Simulation summary

At the r²SCAN+D4 level, Bi2Cu3Te3I3 (P31m) shows a magnetic moment of 0.00 μB/atom.